Relaxed structures from a DFT study of aniline adsorbed on bare TaC(100)

They can include metastable forms and reference structures, such as a clean host or a free molecule. Learned potentials proposed many of the starting structures, and made any amorphous part.

A slab (C58H7NTa52), relaxed in r2SCAN+rVV10 with the first 52 atoms held:
118
Lattice="11.3545 0 0 0 11.3545 0 0 0 28" pbc="T T F"
C 0 0 5
Ta 2.184 0.437 5
C 4.367 0.873 5
Ta 6.551 1.31 5
C 8.734 1.747 5
Ta 10.918 2.184 5
C 1.747 2.62 5
Ta 3.93 3.057 5
C 6.114 3.494 5
Ta 8.298 3.93 5
C 10.481 4.367 5
Ta 1.31 4.804 5
C 3.494 5.241 5
Ta 5.677 5.677 5
C 7.861 6.114 5
Ta 10.044 6.551 5
C 0.873 6.987 5
Ta 3.057 7.424 5
C 5.241 7.861 5
Ta 7.424 8.298 5
C 9.608 8.734 5
Ta 0.437 9.171 5
C 2.62 9.608 5
Ta 4.804 10.044 5
C 6.987 10.481 5
Ta 9.171 10.918 5
Ta 0 0 7.227
C 2.184 0.437 7.227
Ta 4.367 0.873 7.227
C 6.551 1.31 7.227
Ta 8.734 1.747 7.227
C 10.918 2.184 7.227
Ta 1.747 2.62 7.227
C 3.93 3.057 7.227
Ta 6.114 3.494 7.227
C 8.298 3.93 7.227
Ta 10.481 4.367 7.227
C 1.31 4.804 7.227
Ta 3.494 5.241 7.227
C 5.677 5.677 7.227
Ta 7.861 6.114 7.227
C 10.044 6.551 7.227
Ta 0.873 6.987 7.227
C 3.057 7.424 7.227
Ta 5.241 7.861 7.227
C 7.424 8.298 7.227
Ta 9.608 8.734 7.227
C 0.437 9.171 7.227
Ta 2.62 9.608 7.227
C 4.804 10.044 7.227
Ta 6.987 10.481 7.227
C 9.171 10.918 7.227
C 11.353 0 9.437
Ta 2.149 0.427 9.41
Ta 6.562 1.312 9.39
Ta 10.916 2.152 9.409
Ta 3.937 3.058 9.386
Ta 8.3 3.924 9.399
Ta 1.31 4.803 9.386
Ta 5.677 5.677 9.386
Ta 10.046 6.551 9.381
Ta 3.058 7.419 9.388
Ta 7.42 8.296 9.385
Ta 0.43 9.202 9.409
Ta 4.8 10.045 9.383
Ta 9.202 10.935 9.418
C 4.363 0.872 9.48
C 8.736 1.749 9.465
C 1.749 2.619 9.471
C 6.115 3.492 9.476
C 10.484 4.362 9.47
C 3.492 5.239 9.476
C 7.863 6.113 9.475
C 0.871 6.994 9.479
C 5.24 7.862 9.475
C 9.604 8.735 9.479
C 2.62 9.605 9.479
C 6.992 10.483 9.477
Ta 4.367 0.872 11.541
Ta 1.753 2.628 11.531
Ta 6.109 3.495 11.538
Ta 10.485 4.372 11.537
Ta 3.493 5.245 11.538
Ta 7.859 6.108 11.537
Ta 0.871 6.989 11.541
Ta 5.244 7.858 11.537
Ta 9.596 8.723 11.539
Ta 2.631 9.6 11.54
Ta 6.984 10.479 11.537
Ta 8.731 1.756 11.556
Ta 0.005 11.35 11.597
C 2.192 0.441 11.732
C 6.549 1.309 11.727
C 10.918 2.195 11.664
C 3.932 3.058 11.717
C 8.298 3.935 11.705
C 1.311 4.803 11.725
C 5.678 5.677 11.723
C 10.042 6.549 11.719
C 3.057 7.422 11.72
C 7.421 8.296 11.719
C 0.437 9.163 11.734
C 4.804 10.042 11.718
C 9.164 10.91 11.713
N 11.29 0.078 14.002
H 0.904 -0.001 14.294
H 10.793 10.587 14.263
H 8.677 0.451 14.355
C 9.273 1.337 14.547
C 10.668 1.259 14.503
H 1.167 2.309 14.762
C 0.083 2.374 14.801
C 8.661 2.549 14.858
H 7.579 2.603 14.886
C 10.816 3.586 15.094
C 9.43 3.681 15.114
H 0.071 4.458 15.298
H 8.95 4.629 15.326

A slab (C58H7NTa52), relaxed in r2SCAN+rVV10 with the first 52 atoms held:
118
Lattice="11.3545 0 0 0 11.3545 0 0 0 28" pbc="T T F"
C 0 0 5
Ta 2.184 0.437 5
C 4.367 0.873 5
Ta 6.551 1.31 5
C 8.734 1.747 5
Ta 10.918 2.184 5
C 1.747 2.62 5
Ta 3.93 3.057 5
C 6.114 3.494 5
Ta 8.298 3.93 5
C 10.481 4.367 5
Ta 1.31 4.804 5
C 3.494 5.241 5
Ta 5.677 5.677 5
C 7.861 6.114 5
Ta 10.044 6.551 5
C 0.873 6.987 5
Ta 3.057 7.424 5
C 5.241 7.861 5
Ta 7.424 8.298 5
C 9.608 8.734 5
Ta 0.437 9.171 5
C 2.62 9.608 5
Ta 4.804 10.044 5
C 6.987 10.481 5
Ta 9.171 10.918 5
Ta 0 0 7.227
C 2.184 0.437 7.227
Ta 4.367 0.873 7.227
C 6.551 1.31 7.227
Ta 8.734 1.747 7.227
C 10.918 2.184 7.227
Ta 1.747 2.62 7.227
C 3.93 3.057 7.227
Ta 6.114 3.494 7.227
C 8.298 3.93 7.227
Ta 10.481 4.367 7.227
C 1.31 4.804 7.227
Ta 3.494 5.241 7.227
C 5.677 5.677 7.227
Ta 7.861 6.114 7.227
C 10.044 6.551 7.227
Ta 0.873 6.987 7.227
C 3.057 7.424 7.227
Ta 5.241 7.861 7.227
C 7.424 8.298 7.227
Ta 9.608 8.734 7.227
C 0.437 9.171 7.227
Ta 2.62 9.608 7.227
C 4.804 10.044 7.227
Ta 6.987 10.481 7.227
C 9.171 10.918 7.227
Ta 2.183 0.437 9.386
Ta 6.552 1.314 9.383
Ta 10.919 2.178 9.386
Ta 3.926 3.056 9.388
Ta 8.288 3.965 9.41
Ta 1.309 4.804 9.386
Ta 5.708 5.684 9.409
C 7.861 6.115 9.436
Ta 10.013 6.551 9.408
Ta 3.057 7.423 9.382
Ta 7.44 8.266 9.418
Ta 0.431 9.169 9.399
Ta 4.803 10.049 9.385
Ta 9.173 10.907 9.39
C 4.369 0.874 9.475
C 8.733 1.751 9.48
C 1.745 2.622 9.476
C 6.111 3.494 9.479
C 10.48 4.365 9.471
C 3.5 5.243 9.479
C 0.868 6.985 9.47
C 5.241 7.864 9.479
C 9.61 8.733 9.466
C 2.619 9.605 9.475
C 6.989 10.476 9.478
C 11.353 11.353 9.477
Ta 0.001 0.005 11.538
Ta 4.365 0.869 11.537
Ta 8.733 1.746 11.541
Ta 1.751 2.621 11.538
Ta 6.106 3.482 11.54
Ta 10.489 4.362 11.532
Ta 3.495 5.242 11.541
Ta 0.879 6.984 11.537
Ta 5.229 7.872 11.539
Ta 2.615 9.609 11.537
Ta 6.986 10.484 11.538
Ta 7.855 6.109 11.596
Ta 9.618 8.735 11.554
C 2.183 0.436 11.723
C 6.548 1.309 11.719
C 10.918 2.182 11.717
C 3.929 3.056 11.72
C 8.301 3.921 11.731
C 1.309 4.803 11.724
C 5.669 5.676 11.733
C 10.056 6.551 11.662
C 3.056 7.426 11.72
C 7.418 8.304 11.717
C 0.441 9.17 11.705
C 4.803 10.047 11.719
C 9.171 10.919 11.727
N 7.928 6.163 14.002
H 7.811 5.197 14.287
H 7.102 6.692 14.262
H 8.394 8.756 14.388
C 9.131 6.736 14.505
C 9.26 8.127 14.566
H 10.114 4.841 14.735
C 10.22 5.922 14.784
C 10.496 8.69 14.871
H 10.591 9.768 14.91
C 0.102 6.496 15.07
C 0.249 7.877 15.103
H 0.955 5.853 15.256
H 1.215 8.319 15.31

A slab (C58H7NTa52), relaxed in r2SCAN+rVV10 with the first 52 atoms held:
118
Lattice="11.3545 0 0 0 11.3545 0 0 0 28" pbc="T T F"
C 0 0 5
Ta 2.184 0.437 5
C 4.367 0.873 5
Ta 6.551 1.31 5
C 8.734 1.747 5
Ta 10.918 2.184 5
C 1.747 2.62 5
Ta 3.93 3.057 5
C 6.114 3.494 5
Ta 8.298 3.93 5
C 10.481 4.367 5
Ta 1.31 4.804 5
C 3.494 5.241 5
Ta 5.677 5.677 5
C 7.861 6.114 5
Ta 10.044 6.551 5
C 0.873 6.987 5
Ta 3.057 7.424 5
C 5.241 7.861 5
Ta 7.424 8.298 5
C 9.608 8.734 5
Ta 0.437 9.171 5
C 2.62 9.608 5
Ta 4.804 10.044 5
C 6.987 10.481 5
Ta 9.171 10.918 5
Ta 0 0 7.227
C 2.184 0.437 7.227
Ta 4.367 0.873 7.227
C 6.551 1.31 7.227
Ta 8.734 1.747 7.227
C 10.918 2.184 7.227
Ta 1.747 2.62 7.227
C 3.93 3.057 7.227
Ta 6.114 3.494 7.227
C 8.298 3.93 7.227
Ta 10.481 4.367 7.227
C 1.31 4.804 7.227
Ta 3.494 5.241 7.227
C 5.677 5.677 7.227
Ta 7.861 6.114 7.227
C 10.044 6.551 7.227
Ta 0.873 6.987 7.227
C 3.057 7.424 7.227
Ta 5.241 7.861 7.227
C 7.424 8.298 7.227
Ta 9.608 8.734 7.227
C 0.437 9.171 7.227
Ta 2.62 9.608 7.227
C 4.804 10.044 7.227
Ta 6.987 10.481 7.227
C 9.171 10.918 7.227
Ta 2.183 0.438 9.381
Ta 6.552 1.308 9.388
Ta 10.912 2.183 9.389
Ta 3.925 3.091 9.411
Ta 8.293 3.931 9.384
Ta 1.338 4.82 9.41
C 3.491 5.241 9.437
Ta 5.643 5.668 9.406
Ta 10.06 6.552 9.395
Ta 3.054 7.389 9.42
Ta 7.431 8.3 9.386
Ta 0.437 9.166 9.397
Ta 4.806 10.043 9.381
Ta 9.172 10.919 9.386
C 0.003 -0.001 9.477
C 4.364 0.88 9.478
C 8.733 1.749 9.476
C 1.744 2.621 9.471
C 6.115 3.493 9.479
C 10.485 4.369 9.471
C 7.857 6.114 9.478
C 0.875 6.989 9.464
C 5.242 7.86 9.478
C 9.609 8.733 9.476
C 2.623 9.602 9.477
C 6.987 10.481 9.475
Ta 4.367 0.875 11.538
Ta 8.739 1.746 11.539
Ta 1.738 2.612 11.531
Ta 6.123 3.487 11.541
Ta 10.477 4.366 11.538
Ta 7.861 6.115 11.539
Ta 5.25 7.873 11.538
Ta 9.602 8.736 11.537
Ta 2.626 9.612 11.537
Ta 6.987 10.487 11.537
Ta 0.001 11.35 11.54
Ta 3.497 5.237 11.597
Ta 0.865 6.991 11.557
C 2.183 0.436 11.716
C 6.552 1.31 11.72
C 10.918 2.185 11.725
C 3.93 3.048 11.732
C 8.297 3.93 11.72
C 1.3 4.8 11.666
C 5.684 5.681 11.733
C 10.04 6.55 11.705
C 3.062 7.434 11.711
C 7.427 8.299 11.72
C 0.438 9.174 11.727
C 4.807 10.047 11.721
C 9.172 10.919 11.721
N 3.387 5.267 14.004
H 3.806 4.389 14.295
H 4 6.032 14.267
H 2.1 7.572 14.339
C 2.062 5.426 14.505
C 1.487 6.7 14.54
H 1.746 3.321 14.781
C 1.298 4.31 14.814
C 0.138 6.839 14.855
H 11.054 7.83 14.877
C 11.3 4.458 15.114
C 10.713 5.718 15.126
H 10.705 3.578 15.329
H 9.658 5.827 15.341

A slab (C58H7NTa52), relaxed in r2SCAN+rVV10 with the first 52 atoms held:
118
Lattice="11.3545 0 0 0 11.3545 0 0 0 28" pbc="T T F"
C 0 0 5
Ta 2.184 0.437 5
C 4.367 0.873 5
Ta 6.551 1.31 5
C 8.734 1.747 5
Ta 10.918 2.184 5
C 1.747 2.62 5
Ta 3.93 3.057 5
C 6.114 3.494 5
Ta 8.298 3.93 5
C 10.481 4.367 5
Ta 1.31 4.804 5
C 3.494 5.241 5
Ta 5.677 5.677 5
C 7.861 6.114 5
Ta 10.044 6.551 5
C 0.873 6.987 5
Ta 3.057 7.424 5
C 5.241 7.861 5
Ta 7.424 8.298 5
C 9.608 8.734 5
Ta 0.437 9.171 5
C 2.62 9.608 5
Ta 4.804 10.044 5
C 6.987 10.481 5
Ta 9.171 10.918 5
Ta 0 0 7.227
C 2.184 0.437 7.227
Ta 4.367 0.873 7.227
C 6.551 1.31 7.227
Ta 8.734 1.747 7.227
C 10.918 2.184 7.227
Ta 1.747 2.62 7.227
C 3.93 3.057 7.227
Ta 6.114 3.494 7.227
C 8.298 3.93 7.227
Ta 10.481 4.367 7.227
C 1.31 4.804 7.227
Ta 3.494 5.241 7.227
C 5.677 5.677 7.227
Ta 7.861 6.114 7.227
C 10.044 6.551 7.227
Ta 0.873 6.987 7.227
C 3.057 7.424 7.227
Ta 5.241 7.861 7.227
C 7.424 8.298 7.227
Ta 9.608 8.734 7.227
C 0.437 9.171 7.227
Ta 2.62 9.608 7.227
C 4.804 10.044 7.227
Ta 6.987 10.481 7.227
C 9.171 10.918 7.227
Ta 2.187 0.438 9.388
Ta 6.549 1.316 9.386
Ta 10.917 2.18 9.384
Ta 3.93 3.058 9.386
Ta 8.298 3.944 9.393
Ta 1.31 4.799 9.391
Ta 5.681 5.678 9.395
Ta 10.031 6.579 9.408
Ta 3.056 7.424 9.382
Ta 7.459 8.297 9.419
C 9.608 8.732 9.436
Ta 0.403 9.165 9.411
Ta 4.805 10.045 9.382
Ta 9.18 10.884 9.407
C 0.002 0.001 9.479
C 4.367 0.873 9.475
C 8.735 1.742 9.478
C 1.745 2.619 9.476
C 6.116 3.495 9.476
C 10.48 4.372 9.469
C 3.495 5.243 9.477
C 7.86 6.115 9.466
C 0.873 6.985 9.47
C 5.246 7.863 9.478
C 2.614 9.605 9.478
C 6.988 10.483 9.478
Ta 0.009 0.01 11.541
Ta 4.362 0.874 11.537
Ta 8.734 1.746 11.539
Ta 1.749 2.624 11.539
Ta 6.112 3.489 11.538
Ta 10.483 4.362 11.537
Ta 3.498 5.241 11.54
Ta 0.88 6.979 11.532
Ta 5.238 7.865 11.539
Ta 2.62 9.607 11.539
Ta 6.975 10.491 11.538
Ta 7.862 6.106 11.553
Ta 9.61 8.741 11.596
C 2.185 0.438 11.72
C 6.549 1.313 11.72
C 10.919 2.183 11.721
C 3.93 3.058 11.722
C 8.299 3.926 11.704
C 1.31 4.804 11.723
C 5.676 5.678 11.727
C 10.048 6.54 11.661
C 3.059 7.424 11.717
C 7.416 8.3 11.718
C 0.446 9.171 11.732
C 4.802 10.047 11.72
C 9.168 10.925 11.732
N 9.585 8.655 14.002
H 8.767 9.196 14.262
H 10.421 9.153 14.289
H 7.401 7.185 14.404
C 9.548 7.323 14.505
C 8.327 6.646 14.575
H 0.325 7.186 14.719
C 10.733 6.653 14.773
H 7.363 4.764 14.918
C 8.311 5.287 14.875
C 9.503 4.599 15.092
C 10.709 5.29 15.053
H 0.287 4.767 15.228
H 9.491 3.535 15.294

A slab (C58H7NTa52), relaxed in r2SCAN+rVV10 with the first 52 atoms held:
118
Lattice="11.3545 0 0 0 11.3545 0 0 0 28" pbc="T T F"
C 0 0 5
Ta 2.184 0.437 5
C 4.367 0.873 5
Ta 6.551 1.31 5
C 8.734 1.747 5
Ta 10.918 2.184 5
C 1.747 2.62 5
Ta 3.93 3.057 5
C 6.114 3.494 5
Ta 8.298 3.93 5
C 10.481 4.367 5
Ta 1.31 4.804 5
C 3.494 5.241 5
Ta 5.677 5.677 5
C 7.861 6.114 5
Ta 10.044 6.551 5
C 0.873 6.987 5
Ta 3.057 7.424 5
C 5.241 7.861 5
Ta 7.424 8.298 5
C 9.608 8.734 5
Ta 0.437 9.171 5
C 2.62 9.608 5
Ta 4.804 10.044 5
C 6.987 10.481 5
Ta 9.171 10.918 5
Ta 0 0 7.227
C 2.184 0.437 7.227
Ta 4.367 0.873 7.227
C 6.551 1.31 7.227
Ta 8.734 1.747 7.227
C 10.918 2.184 7.227
Ta 1.747 2.62 7.227
C 3.93 3.057 7.227
Ta 6.114 3.494 7.227
C 8.298 3.93 7.227
Ta 10.481 4.367 7.227
C 1.31 4.804 7.227
Ta 3.494 5.241 7.227
C 5.677 5.677 7.227
Ta 7.861 6.114 7.227
C 10.044 6.551 7.227
Ta 0.873 6.987 7.227
C 3.057 7.424 7.227
Ta 5.241 7.861 7.227
C 7.424 8.298 7.227
Ta 9.608 8.734 7.227
C 0.437 9.171 7.227
Ta 2.62 9.608 7.227
C 4.804 10.044 7.227
Ta 6.987 10.481 7.227
C 9.171 10.918 7.227
Ta 2.199 0.483 9.422
Ta 6.514 1.341 9.42
Ta 10.943 2.189 9.39
Ta 3.931 3.062 9.417
Ta 8.273 3.925 9.387
Ta 1.355 4.771 9.425
Ta 5.66 5.631 9.419
Ta 10.052 6.557 9.384
Ta 3.062 7.4 9.389
Ta 7.433 8.293 9.385
Ta 0.431 9.175 9.384
Ta 4.801 10.063 9.391
Ta 9.166 10.911 9.384
C 0.005 0.004 9.48
C 4.363 0.879 9.47
C 8.733 1.746 9.481
C 1.753 2.621 9.46
C 6.108 3.493 9.473
C 10.486 4.367 9.482
C 3.501 5.236 9.47
C 7.858 6.109 9.479
C 0.881 6.98 9.483
C 5.242 7.857 9.477
C 9.609 8.734 9.474
C 2.62 9.61 9.477
C 6.982 10.488 9.48
Ta 8.733 1.742 11.54
C 3.921 3.048 11.522
Ta 10.483 4.37 11.538
Ta 7.865 6.119 11.54
Ta 0.873 6.988 11.541
Ta 5.247 7.869 11.533
Ta 9.609 8.733 11.538
Ta 2.617 9.603 11.533
Ta 6.992 10.476 11.538
Ta 11.353 11.349 11.541
Ta 4.367 0.871 11.619
Ta 3.506 5.248 11.649
C 2.17 0.417 11.691
C 6.565 1.304 11.708
C 10.918 2.182 11.72
Ta 1.745 2.617 11.679
Ta 6.124 3.491 11.692
C 8.298 3.932 11.73
C 1.305 4.808 11.711
C 5.696 5.698 11.684
C 10.051 6.551 11.723
C 3.063 7.419 11.732
C 7.428 8.297 11.721
C 0.438 9.17 11.721
C 4.803 10.047 11.729
C 9.17 10.917 11.72
C 5.223 3.563 13.86
C 2.419 2.6 13.955
C 4.034 4.516 13.968
C 3.598 1.687 14.094
C 4.88 2.17 14.134
C 2.762 3.981 14.268
H 3.405 0.667 14.414
H 5.685 1.494 14.403
H 1.559 2.254 14.532
H 6.069 3.893 14.473
H 4.249 5.466 14.457
H 0.855 4.477 14.727
N 1.817 4.744 14.876
H 1.966 5.743 14.876

A slab (C58H7NTa52), relaxed in rev-vdW-DF2 with the first 52 atoms held:
118
Lattice="11.3795 0 0 0 11.3795 0 0 0 28.0616" pbc="T T F"
C 0 0 5.011
Ta 2.189 0.438 5.011
C 4.377 0.875 5.011
Ta 6.565 1.313 5.011
C 8.753 1.751 5.011
Ta 10.942 2.189 5.011
C 1.751 2.626 5.011
Ta 3.939 3.064 5.011
C 6.128 3.502 5.011
Ta 8.316 3.939 5.011
C 10.504 4.377 5.011
Ta 1.313 4.815 5.011
C 3.502 5.253 5.011
Ta 5.69 5.69 5.011
C 7.878 6.128 5.011
Ta 10.066 6.565 5.011
C 0.875 7.002 5.011
Ta 3.064 7.44 5.011
C 5.253 7.878 5.011
Ta 7.44 8.316 5.011
C 9.629 8.753 5.011
Ta 0.438 9.191 5.011
C 2.626 9.629 5.011
Ta 4.815 10.066 5.011
C 7.002 10.504 5.011
Ta 9.191 10.942 5.011
Ta 0 0 7.243
C 2.189 0.438 7.243
Ta 4.377 0.875 7.243
C 6.565 1.313 7.243
Ta 8.753 1.751 7.243
C 10.942 2.189 7.243
Ta 1.751 2.626 7.243
C 3.939 3.064 7.243
Ta 6.128 3.502 7.243
C 8.316 3.939 7.243
Ta 10.504 4.377 7.243
C 1.313 4.815 7.243
Ta 3.502 5.253 7.243
C 5.69 5.69 7.243
Ta 7.878 6.128 7.243
C 10.066 6.565 7.243
Ta 0.875 7.002 7.243
C 3.064 7.44 7.243
Ta 5.253 7.878 7.243
C 7.44 8.316 7.243
Ta 9.629 8.753 7.243
C 0.438 9.191 7.243
Ta 2.626 9.629 7.243
C 4.815 10.066 7.243
Ta 7.002 10.504 7.243
C 9.191 10.942 7.243
Ta 2.158 0.429 9.431
Ta 6.574 1.314 9.415
Ta 10.941 2.161 9.43
Ta 3.944 3.064 9.411
Ta 8.318 3.934 9.421
Ta 1.313 4.814 9.41
Ta 5.689 5.689 9.411
Ta 10.068 6.565 9.407
Ta 3.064 7.436 9.412
Ta 7.437 8.315 9.409
Ta 0.431 9.219 9.431
Ta 4.812 10.068 9.408
Ta 9.218 10.956 9.437
C 11.378 0 9.457
C 4.372 0.874 9.5
C 8.755 1.752 9.486
C 1.753 2.625 9.492
C 6.128 3.5 9.497
C 10.507 4.372 9.49
C 3.5 5.25 9.496
C 7.88 6.126 9.495
C 0.873 7.009 9.499
C 5.251 7.879 9.495
C 9.626 8.754 9.5
C 2.626 9.626 9.5
C 7.007 10.506 9.498
Ta 4.377 0.874 11.571
Ta 8.751 1.76 11.582
Ta 1.756 2.633 11.56
Ta 6.123 3.503 11.567
Ta 10.508 4.382 11.565
Ta 3.501 5.256 11.568
Ta 7.876 6.123 11.566
Ta 0.874 7.004 11.571
Ta 5.255 7.876 11.566
Ta 9.618 8.742 11.569
Ta 2.636 9.621 11.569
Ta 6.999 10.502 11.567
Ta 0.004 11.375 11.621
C 10.942 2.199 11.694
C 3.94 3.064 11.741
C 8.316 3.943 11.731
C 1.313 4.814 11.747
C 5.69 5.689 11.746
C 10.064 6.564 11.743
C 3.064 7.439 11.743
C 7.438 8.314 11.742
C 4.815 10.064 11.742
C 9.184 10.935 11.738
C 2.196 0.441 11.754
C 6.564 1.313 11.75
C 0.438 9.184 11.755
N 11.311 0.06 14.031
H 10.788 10.596 14.286
H 0.906 11.331 14.329
H 8.694 0.493 14.405
C 10.716 1.257 14.543
C 9.318 1.37 14.595
H 1.227 2.265 14.798
C 0.137 2.357 14.842
C 8.735 2.598 14.921
H 7.647 2.68 14.958
C 10.925 3.586 15.148
C 9.536 3.715 15.178
H 0.181 4.449 15.353
H 9.077 4.679 15.402

A slab (C58H7NTa52), relaxed in vdW-DF2 with the first 52 atoms held:
118
Lattice="11.6168 0 0 0 11.6168 0 0 0 28.6468" pbc="T T F"
C 0 0 5.116
Ta 2.235 0.447 5.116
C 4.468 0.893 5.116
Ta 6.702 1.34 5.116
C 8.936 1.787 5.116
Ta 11.17 2.235 5.116
C 1.787 2.68 5.116
Ta 4.021 3.128 5.116
C 6.255 3.575 5.116
Ta 8.49 4.021 5.116
C 10.723 4.468 5.116
Ta 1.34 4.915 5.116
C 3.575 5.362 5.116
Ta 5.808 5.808 5.116
C 8.043 6.255 5.116
Ta 10.276 6.702 5.116
C 0.893 7.148 5.116
Ta 3.128 7.596 5.116
C 5.362 8.043 5.116
Ta 7.596 8.49 5.116
C 9.83 8.936 5.116
Ta 0.447 9.383 5.116
C 2.68 9.83 5.116
Ta 4.915 10.276 5.116
C 7.148 10.723 5.116
Ta 9.383 11.17 5.116
Ta 0 0 7.394
C 2.235 0.447 7.394
Ta 4.468 0.893 7.394
C 6.702 1.34 7.394
Ta 8.936 1.787 7.394
C 11.17 2.235 7.394
Ta 1.787 2.68 7.394
C 4.021 3.128 7.394
Ta 6.255 3.575 7.394
C 8.49 4.021 7.394
Ta 10.723 4.468 7.394
C 1.34 4.915 7.394
Ta 3.575 5.362 7.394
C 5.808 5.808 7.394
Ta 8.043 6.255 7.394
C 10.276 6.702 7.394
Ta 0.893 7.148 7.394
C 3.128 7.596 7.394
Ta 5.362 8.043 7.394
C 7.596 8.49 7.394
Ta 9.83 8.936 7.394
C 0.447 9.383 7.394
Ta 2.68 9.83 7.394
C 4.915 10.276 7.394
Ta 7.148 10.723 7.394
C 9.383 11.17 7.394
Ta 2.193 0.435 9.621
Ta 6.704 1.34 9.591
Ta 11.179 2.194 9.62
Ta 4.029 3.13 9.597
Ta 8.486 4.026 9.599
Ta 1.341 4.917 9.59
Ta 5.808 5.807 9.594
Ta 10.278 6.703 9.589
Ta 3.13 7.588 9.597
Ta 7.59 8.486 9.596
Ta 0.437 9.424 9.62
Ta 4.915 10.279 9.59
Ta 9.424 11.18 9.623
C 0 0 9.669
C 4.462 0.891 9.719
C 8.935 1.791 9.708
C 1.792 2.682 9.711
C 6.256 3.572 9.717
C 10.726 4.463 9.709
C 3.573 5.361 9.717
C 8.045 6.256 9.716
C 0.891 7.156 9.719
C 5.361 8.044 9.716
C 9.825 8.934 9.72
C 2.683 9.825 9.719
C 7.155 10.725 9.716
Ta 4.467 0.89 11.818
Ta 8.928 1.801 11.811
Ta 1.797 2.694 11.807
Ta 6.248 3.574 11.818
Ta 10.727 4.471 11.807
Ta 3.574 5.37 11.817
Ta 8.041 6.246 11.816
Ta 0.89 7.151 11.818
Ta 5.37 8.041 11.815
Ta 9.815 8.92 11.817
Ta 2.697 9.816 11.816
Ta 7.149 10.726 11.814
C 11.168 2.245 11.949
Ta 0.002 11.615 11.877
C 2.244 0.451 11.991
C 6.702 1.341 11.99
C 4.023 3.128 11.986
C 8.491 4.022 11.983
C 1.341 4.915 11.989
C 5.809 5.808 11.991
C 10.275 6.701 11.987
C 3.128 7.594 11.986
C 7.594 8.488 11.986
C 0.449 9.375 11.995
C 4.917 10.274 11.987
C 9.375 11.168 11.986
N 0.011 11.602 14.365
H 11.061 10.792 14.612
H 0.978 11.391 14.607
H 9.092 0.586 15.009
C 11.165 1.187 15.032
C 9.792 1.379 15.245
H 1.519 2.049 15.183
C 0.458 2.203 15.348
C 9.334 2.6 15.756
H 8.272 2.747 15.908
C 11.607 3.422 15.852
C 10.237 3.628 16.05
H 0.698 4.21 16.078
H 9.876 4.575 16.429
